Simulation summary

HSE06+D3 predicts that Ga3AlTeSe3 in P3m1, no. 156 (2 GPa) has a calculated direct gap Eg,dir of 1.461 eV and a harmonic mean of the directional hole effective masses of 0.292 m_0.
DFT-PBEsol gives Cd2Hg2ZnSe5 in I-4m2, no. 119 a single-crystal elastic constant C44 of 23.70 GPa, a νH of 0.363, a longitudinal wave velocity of the polycrystalline aggregate of 3.386 km s⁻¹, an isotropic aggregate VS of 1.572 km s⁻¹ and an elastic Debye temperature θD of 175.0 K.